Simulation summary

Formula & Functional & Remark & Dissociation energy at 0 K [eV] \\
\hline
gas-phase dissociation Zr(NMe2)4⁺ → Zr(NMe2)3 + NMe2⁺ & ωB97M-V//ωB97X-D3(BJ) & not checked against measurements; a ground state's spin is unsure; the ion is taken intact, though it has a lower isomer & 5.82 \\